Task: estimate the HSE06 result for otavite (cadmium carbonate) in #167.
Answer: calculated bandgap energy 4.74 eV

Task: estimate the r2SCAN result for HfTi7V16O56 (hafnium titanium vanadium oxide) in #148.
Answer: atomic volume 15.5 A^3/atom

Task: estimate the r2SCAN result for the (10-14) surface of HoSc2Fe9 in R-3m.
Answer: γ_surf 2.08 J m⁻²

Q: What does r2SCAN+rVV10 give for the (11-1) surface of IrAl31Bi16Sb16 in C2?
A: The γ_surf is 0.64 J m⁻².

Task: estimate the r2SCAN result for an intermetallic Ca3IrZn2(102) slab in #62.
Answer: work function Φ 2.84 eV

Task: estimate the r2SCAN result for FeB-type lanthanum monosilicide in #62 (remark: another defect is cheaper).
Answer: lowest antisite pair formation energy 5.07 eV

Task: estimate the r2SCAN result for intermetallic Ni3Pt4Al in #139.
Answer: magnetic moment per atom 0.41 μB/atom

Q: What does r2SCAN give for Sr3Nb4O12 in Im-3?
A: The E_form is -3.12 eV/atom.

Task: estimate the r2SCAN+rVV10 result for MgCu2SiSe2S2 in #5.
Answer: magnetic moment per atom 0.00 μB/atom

Task: estimate the r2SCAN result for an intermetallic Nb12InSn3(111) slab in #47.
Answer: γ_surf 2.05 J m⁻²

Q: What does r2SCAN give for the (10-10) surface of Bi3ScO6 in R-3?
A: The γ_surf is 0.41 J m⁻².

Task: estimate the r2SCAN result for the (110) surface plane of NaB6 (sodium boride) in #221.
Answer: work function Φ 4.71 eV

Q: What does r2SCAN+rVV10 give for ordered Sb2Te1.5S1.5 in #8?
A: The mass density is 5.56 g cm⁻³, the energy relative to the most stable decomposition products is 25 meV/atom and the atomization energy per atom is 2.99 eV/atom.

Q: What does r2SCAN+rVV10 give for BiInO4 (bismuth indium oxide) in #13?
A: The mass density is 8.30 g cm⁻³, the energy relative to the most stable decomposition products is 20 meV/atom and the atomization energy per atom is 4.13 eV/atom.

Q: What does r2SCAN+rVV10 give for CsLaCdS3 (cesium lanthanum cadmium sulfide) in #63?
A: The effective hole mass mh* along the direction of smallest mass is 1.77 m₀, the largest principal effective mass of holes is 8.47 m₀, the absolute VBM offset between spin channels is 0.00 eV and the vertical energy spacing from the valence band edge to the next band below is 0.07 eV.

Q: What does HSE06 give for ZnBeTe2 (zinc beryllium telluride) in #115?
A: The E_form is -0.53 eV/atom.

Q: What does r2SCAN give for La4PdSi3 in Pmm2 (remark: the magnetic order is undecided)?
A: The maximum atomic magnetic moment μ_max is 0.15 Bohr magnetons, the saturation magnetic polarisation Js is 0.00 T, the abs(P(EF)) is 33 % and the energy of the lowest non-ferromagnetic order relative to the ferromagnetic state is 1 meV per magnetic atom.

Task: estimate the r2SCAN result for the (010) surface of Zr3RuO in Cmcm.
Answer: γ_surf 1.43 J m⁻²

Q: What does r2SCAN give for Pb4SnTeS4 in R3m?
A: The magnetic moment per atom is 0.00 μB/atom.

Q: What does r2SCAN+D4 give for HgC4N2H4Br2 in C2/m?
A: The elongation of the equilibrium crystal shape is 1.04, the equilibrium morphology flatness is 1.463, the area fraction of the dominant facet family in the Wulff shape is 34 %, the area-averaged γ of the equilibrium crystal shape (ECS) is 0.17 J m⁻², the 5 nm particle formation energy is -0.085 eV/atom and the sphericity (Wulff construction) is 0.89.

Q: What does HSE06 give for InZnAsTe in #31?
A: The calculated bandgap energy is 1.14 eV.

Task: estimate the HSE06 result for Ca2Zr3O8 (calcium zirconium oxide) in #12.
Answer: calculated bandgap energy 5.39 eV

Task: estimate the r2SCAN result for intermetallic Hf2Zn3Al3 in #99.
Answer: atomic volume 16.3 A^3/atom

Q: What does r2SCAN give for Y6N5 (yttrium nitride) in #12?
A: The mass density is 5.61 g cm⁻³, the energy relative to the most stable decomposition products is 10 meV/atom, the atomization energy per atom is 6.20 eV/atom and the DOS at the Fermi level is 0.19 per eV per atom.